We ran HSE06 on r2SCAN geometries on an O atom (bonded to 4 In; 2.67 Å from the defect) at an O vacancy with one H 2.7 Å away (charge -1; as H on metal; the missing O was bonded to 1 In and 2 Zn; the metals nearest to the vacant site are Zn at 1.2 Å, Zn at 1.8 Å, In at 2.3 Å, Ga at 2.9 Å and Ga at 2.9 Å) in amorphous InGaZnO4 (remark: such values missed their lab check; a learned potential made the glass; metals trap two of the electrons, and in HSE06 such forms are almost never as stable as charge +1; the sign means little, as η is near 1) and found that its quadrupole coupling C_Q of ¹⁷O is -2.72 MHz.
We ran HSE06 on r2SCAN geometries on an O atom (bonded to 2 In and 1 Ga at 1.89 to 2.19 Å) in amorphous In-Ga-Zn oxide (In:Ga:Zn = 2:1:3) (defect-free, quenched sample 6) (remark: such values missed their lab check; a learned potential made the glass) and found that its quadrupole coupling C_Q of ¹⁷O is 5.70 MHz.
When an O atom (bonded to 1 In and 2 Ga; 2.89 Å from the defect) at interstitial H (charge -1; as H on metal; nearest metals Ga at 1.6 Å, In at 2.5 Å, In at 2.8 Å, In at 3.0 Å and Ga at 3.2 Å) in amorphous In-Ga-O with In:Ga = 2:1 is calculated with DFT (r2SCAN) (remark: such values missed their lab check; a learned potential made the glass; usually not the lowest form at this charge), the quadrupole coupling C_Q of ¹⁷O is 5.30 MHz and the field-gradient asymmetry η is 0.13.
We ran LAK on r2SCAN geometries on an O atom (bonded to 1 In and 2 Ga; 3.20 Å from the defect) at an O vacancy (charge 0; the missing O was bonded to 1 In and 2 Ga; nearest metals Ga at 1.4 Å, Ga at 1.5 Å, In at 3.3 Å, In at 3.4 Å and Ga at 3.5 Å) in amorphous multicomponent oxide with In, Ga and Zn cations in a mole ratio of 1:2:1 (remark: such values missed their lab check; a learned potential made the glass; includes a lasting rearrangement of the glass) and found that its quadrupole coupling C_Q of ¹⁷O is 4.94 MHz.